Computed values

crystal & symmetry & functional & In 5p electron count per atom (filled states) & occupied In 5p band center relative to the Fermi level [eV] \\
\hline
BaY$_4$In$_5$ & No. 123 & DFT-r2SCAN & 2.3 & -2.00 \\